Computed values

When tetragonal In4Sr in I4/mmm (r2SCAN structure) is calculated with r²SCAN + Boltzmann transport with a constant mean free path (remark: this method missed its lab check; the bands' parts of the mean Hall coefficient nearly cancel, so unequal scattering could change even its sign; so anisotropic that a polycrystal's value can lie far from the mean), the apparent carrier conc. n_Hall at 295 K (from magnitude of avg. RH) is 0.710 ×10²² cm⁻³ and the Hall mobility at 295 K divided by the mean free path in nm is 3.04 cm²/Vs. When the etch reaction NiCl2(s) + H2(g) → NiHCl(g) + HCl(g) of NiCl2 (bulk) in R-3m is calculated with ωB97M-V//r²SCAN+rVV10 (remark: only r2SCAN+rVV10 has a lab check's verdict), the overall ΔE per removed atom is 4.03 eV. We ran RPBE-D3//r²SCAN+rVV10 on SiMe3(NMe2) adsorbed on amorphous HfO2 with 6.7 OH per nm² (coverage 0.84 per nm², intact) (remark: not checked against measurements; one small patch, and a learned potential made the glass) and found that its binding energy to the surface (negative if bound) is -1.08 eV. When Co at the Ir(111)/TiN(111) coincidence interface with N-terminated TiN (one solute atom per 1.02 nm², matched at 16:13 surface cells, rotated by 13.9°, TiN strained by 0.8% and 0.8%) is calculated with PBEsol (remark: the same calculation in r2SCAN missed its lab check; an idealized interface, with no sites tried inside the TiN), the solute-induced change in the work of separation per solute atom in the Rice-Wang model, solute on the Ir side after fracture (negative = embrittling) is -0.82 eV. We ran r2SCAN on an O atom (bonded to 2 In and 1 Ga; 2.78 Å from the defect) at interstitial H (charge +1; as a hydroxyl; nearest metals Ga at 2.3 Å, Zn at 2.5 Å, In at 2.7 Å, Ga at 2.7 Å and Zn at 2.8 Å) in amorphous phase of In-Ga-Zn-O with 2:1:1 cation stoichiometry (remark: such values missed their lab check; a learned potential made the glass) and found that its NQCC C_Q for ¹⁷O is 5.37 MHz and its asymmetry ηQ of the quadrupole coupling tensor is 0.38. When the formation of [La(C2H6O7P2)(H2O)6]⁺ from [La(H2O)9]³⁺ and C2H6O7P2²⁻ in aqueous solution with release of 3 H2O (ligand, in any protonation state: 1-hydroxyethane-1,1-diphosphonate) is calculated with ωB97M-V/C-PCM//B3LYP-D4 with no outer waters (remark: the same calculation in ωB97M-V/SMD missed its lab check), the log10 of the stability constant at 25 °C is 21.5. When the reaction [CH3][N]1[SiH]2[N]([CH3])[C]12[CH3]* → cyclo[C(CH3)(NCH3)N(CH3)SiH]* on Ir(111) is calculated with harmonic transition-state theory on optB88-vdW//rev-vdW-DF2 (remark: the same calculation in rev-vdW-DF2 missed its lab check on barriers; a bond is so stretched that an adsorbate may be little more than its pieces; it probably has a faster way to split; further bonds break past the saddle), the lg(k_rev/s⁻¹) at 300 °C is 13.0. When SiH(ads) → H(ads) + Si(ads) over Mo(110) at 7.1 nm⁻² SiCl precoverage (1.12 nm² cell) is calculated with harmonic transition-state theory on RPBE//rev-vdW-DF2 (remark: the barrier may be far too high, as the top wasn't joined to the reactant; no saddle, as the path falls straight to the products), the log10(k1/s⁻¹), forward step, T = 200 °C is -6.8, the log10(k1/s⁻¹), forward step, T = 300 °C is -3.3, the log10(k1/s⁻¹), forward step, T = 400 °C is -0.9 and the log10 of the site-normalized backward rate constant in s⁻¹ at unit coverages, 300 °C is 3.3.